Y₂IrRh (#123), point defect V_Ir[0], vs. pure elements, 32 atoms/cell / MACE-MPA-0 (machine-learned potential) / formation energy: 1.26 eV
Mn₂CuGe (#123), point defect Hᵢ[0], vs. pure elements, 32 atoms/cell / r2SCAN / formation energy: -0.09 eV
scandium(III) selenide (#15), point defect V_Sc[0] (site 1 of 2), 30-atom cell, Se-rich growth conditions / PBEsol / formation energy: 2.46 eV
Sc₅Ti₃N₈ (#166), point defect Ti_Sc[0] (site 3 of 3), vs. pure elements, 32 atoms/cell / BEEF-vdW (remark: doubtful: it includes the strain energy of another functional's geometry) / formation energy: 0.62 eV